First-principles data

r²SCAN run on TbPtSn in P-62m (remark: 4f levels left out) finished: calculated energy gap = 0.00 eV